First-principles data

Crystal & System & Functional & Remark & Mean effective coordination number of Ce & Mean bond length of Ce [Å] & Mean Bader charge of Ce [e] & Mean change in the bond vectors far from the dopants [Å] \\
\hline
freestanding (001)-oriented monoclinic ZrO₂ (P21/c) thin film with a thickness of 6 cation layers & 2×1 lateral cell (54 Å²), no adsorbates, 1 substitutional Ce at Zr sites, dopants in the subsurface cation layer & r2SCAN+rVV10 & not checked against measurements & 6.7 & 2.301 & 2.38 & 0.03 \\